{"formula": "SrScAu", "sg": "P4/nmm", "xc": "r²SCAN", "bulk modulus [GPa]": 44}